Computed values

* intermetallic Co3Pt2Cu [C2/m]: EAM (force field) volume per atom 12 Å3/atom